With PBEsol+SOC, we obtain for MgMoRuIr in F-43m, No. 216 (lattice fixed to that of MgTaRuIr) an electronic DOS in a window of about ±0.2 eV centered on the Fermi energy of 1.275 states/eV per atom and a largest on-site spin moment of 0.000 μ_B.

Calculations on Ba2SrCaTe4 in P2/m, No. 10 with DFT-PBEsol yield a ΔEf of -1.7 eV/atom.

Calculations on TaNb2N3 in P31m with r²SCAN+SOC yield a volume per atom of 13 Å³ per atom.

With WC, we obtain for Sr2AuGe in Amm2, No. 38 a calculated band gap of 0.0 eV.